Simulation summary

| compound | case | theory | remark | result |
|---|---|---|---|---|
| vacuum-separated ZrO<sub>2</sub> (100) slab containing 6 cation planes and constructed from the nonpolar orthorhombic structure (space group Pbcn) | hkl in the 5.0 × 5.6 × 5.2 Å cell setting, 1 HF/29 Å² adsorbed on each face | PBEsol on r2SCAN+rVV10 geometries | not checked against measurements; the Pbcn crystal isn't quite a minimum; the bare film is only metastable | total-energy change on adsorption per HF added to the pristine slab (negative if stabilizing) -2.592 eV |
| freestanding HfO<sub>2</sub> membrane with (010) faces and 6 cation layers, derived from the polar oIII polymorph (Pca2_1) | polar axis ∥ c, double-sided HCl adsorption at 2 per 26 Å² per face | LDA on r2SCAN+rVV10 geometries | not checked against measurements; the bare film is only metastable | total-energy change on adsorption per HCl added to the pristine slab (negative if stabilizing) -2.198 eV |
| freestanding Hf<sub>0.5</sub>Zr<sub>0.5</sub>O<sub>2</sub> membrane with (100) faces and 6 cation layers, derived from the polar oIII polymorph (Pca2_1) | [001] polar axis, Hf and Zr on alternating atomic planes, H<sub>2</sub>O adsorbed on both surfaces at 4 per 26 Å² each | LDA on r2SCAN+rVV10 geometries | the same calculation in r2SCAN+rVV10 missed its lab check; the bare film is only metastable | total-energy change on adsorption per H<sub>2</sub>O added to the pristine slab (negative if stabilizing) -1.427 eV |